Calculated properties

At the PBEsol level, a (100) film of NbFe4B2 (about 8 Å thick (on the ordered crystal's own axes), with Co for the outermost Fe) shows an average nearest-neighbor distance of 2.036 angstrom, a geometric thickness (center to center of the outermost atoms) of 6.746 angstrom and a nearest-neighbor distance between a substituted site and the rest of the film of 2.048 angstrom. According to PET-OMat-S (machine-learned potential), a neutral missing Co atom in CoFe7 (space group Pmmm) (32-atom cell, Co-rich) has an E_form of 2.2 eV. At the MACE-MPA-0 (machine-learned potential) level, MgNi4Sc5 (space group P4/mmm) shows a volume per atom of 17 A^3/atom. According to PET-MAD-S 1.6 (machine-learned potential), a neutral N interstitial defect in CaCu4In (space group F-43m) (24-atom cell, from the pure elements) has an E_form of 0.8 eV. At the HSE06 level, the (100) surface of SrHfIr2Al (space group I-4m2) (12.7 Å film) shows an electronic density of states near the Fermi level (within about 0.2 eV) of 0.426 states/eV per atom. At the r2SCAN level, a (010)-oriented surface of FeNb2O6 (space group C2/m) (3.7 Å film) shows a highest spin moment of any atom of 3.434 μB. At the HSE06 level, Zr-site Sc in a sheet of Hf2S4Se2Zr (1 in 4) shows a calculated largest gap near EF of 1.783 eV and a calculated E_LUMO − E_HOMO of 0.000 eV. At the BLYP level, Zn-site Ga (site 2 of 4) in Hg3Te7Zn4 (space group P1) (1 in 8) (remark: doubtful: it includes the strain energy of another functional's geometry) shows an energy of substitution of 0.5 eV. According to rev-vdW-DF2, Bi-site Hf (site 2 of 2) in ordered BiOCl0.5Br0.5 (space group P4mm) (1 in 8) (remark: doubtful) has a total spin moment ms of the cell of 0.209 μB and a highest spin moment of any atom of 0.023 μB. At the HSE06 level, neutral Ge on the Ti site (10-fold site) in Ge7Ti4Zn (space group I-4m2) (48-atom cell) shows an electronic density of states near the Fermi level (within about 0.4 eV) of 0.333 states/eV per atom. At the r²SCAN+rVV10 level, Bi-site Sb in BiIMnSe2 (space group C2/m) (1 in 6) (remark: not the ground state) shows a total spin moment ms of the cell of 30 μB and a highest spin moment of any atom of 4.584 μB. According to MACE-MPA-0 (machine-learned potential), Te-site Cl (next to 3 In) in AgIn5Te8 (space group P-42m) (1 in 16) has an energy of substitution of -0.5 eV. According to AM05, a neutral Pd vacancy (site 3 of 5) in WPd12Sn3 (space group P4/mmm) (32-atom cell, from the pure elements) (remark: doubtful: it includes the strain energy of another functional's geometry) has an E_form of 1.6 eV. According to r2SCAN, a neutral missing As atom in ordered ZrCuSiAs0.5P0.5 (space group P4mm) (32-atom cell) has an average outward displacement of the defect's nearest neighbors of -0.044 angstrom and a maximum atomic displacement in the host lattice of 0.119 angstrom. At the LDA level, a neutral Li interstitial in RbIrPoO6 (space group P312) (27-atom cell) shows a calculated E_LUMO − E_HOMO of 0.000 eV. According to r2SCAN, CaLa2RhS6 (space group R-3) has a mass density of 4.421 g/cc, an average nearest-neighbor distance of 2.515 angstrom, an a of 7.185 angstrom, a unit-cell edge length c of 15.45 angstrom and a nearest-neighbor distance averaged over S atoms of 2.379 angstrom. According to HISS, CaIr2Zr (space group P4/mmm) has an electronic density of states near the Fermi level (within about 0.4 eV) of 0.269 states/eV per atom. At the PBEsol+DMFT level, In3Ni2Sb (space group Fmm2) shows a long-time d-shell moment in the paramagnet (maximum over sites) of 0.061 μB, a max. d-shell μ_inst of 0.967 μB and a m*/m_band of 1.182. According to r²SCAN+SOC, Pd substituting for Au (next to 5 Au, 1 Cu and 5 In) in Au6CuIn3 (space group R-3) (1 in 24) (remark: doubtful: it includes the strain energy of another functional's geometry) has an energy of substitution of -0.5 eV. At the HSE06 level, a neutral O vacancy (site 1 of 2) in Rb2Zn3O4 (space group C2/c) (36-atom cell) shows a calculated largest gap near EF of 2.647 eV and a calculated E_LUMO − E_HOMO of 2.647 eV. At the r2SCAN level, a (110)-oriented surface of Ag8MgSn2 (space group C2/m) (7.9 Å film) shows a γ_surf of 1.0 J/m2. According to HSE03+SOC, a (010)-oriented surface of Cs2PbS4Zn2 (space group C2/m) (4.0 Å film) (remark: doubtful: it includes the strain energy of another functional's geometry) has a γ_surf of 0.2 J/m2. According to optPBE-vdW, Ni-site Au (site 2 of 3) in Ga2IrMn2Ni3 (space group P-4m2) (1 in 12) has an electronic density of states near the Fermi level (within about 0.4 eV) of 0.579 states/eV per atom, a spin polarization near EF of 12.11 %, a total spin moment ms of the cell of 31.49 μB and a highest spin moment of any atom of 3.277 μB. At the LDA level, neutral Au on the Ir site in AuIr2Zn3 (space group Cmmm) (24-atom cell, from the pure elements) (remark: doubtful: it includes the strain energy of another functional's geometry) shows an E_form of 0.0 eV. At the HSEsol level, a (001)-oriented surface of NbNi2 (space group I4/mmm) (15.6 Å film) shows an E_vac − EF of 5.4 eV. At the r²SCAN-L level, a neutral missing Cd atom (site 2 of 2) in BiCdSb (space group P1) (36-atom cell) shows an electronic density of states near the Fermi level (within about 0.4 eV) of 0.378 states/eV per atom. According to optB88-vdW, a (001)-oriented surface of Ga2Pt4Sr (space group P42/mnm) (8.0 Å film) (remark: doubtful) has an electronic density of states near the Fermi level (within about 0.2 eV) of 0.380 states/eV per atom. According to SevenNet-0 (machine-learned potential), a (100)-oriented surface of CuNiPtTa (space group I-4m2) (7.5 Å film) has a γ_surf of 1.6 J/m2. According to PET-OMAD-S (machine-learned potential), BNbW (space group Cmcm) has an arithmetic mean of the Voigt and Reuss shear moduli of 140.9 GPa, an E_VRH of 357.1 GPa, a νH of 0.268, a longitudinal sound speed in the polycrystalline material of 5.955 km/s, a shear sound speed (polycrystalline) of 3.355 km/s and an elastic Debye temperature θD of 476.0 K. According to r²SCAN+SOC, a neutral La vacancy (7-fold site) in La3InSn3 (space group P-1) (28-atom cell, from the pure elements) (remark: doubtful: it includes the strain energy of another functional's geometry) has an E_form of 3.0 eV. At the PBEsol level, F18OsRu2Zn3 (space group P3) shows a volume per atom of 13 A^3/atom. According to AM05, the (100) surface of InAl4P5 (space group I-4) (4.4 Å film) has an electron affinity (EA) of 4.6 eV.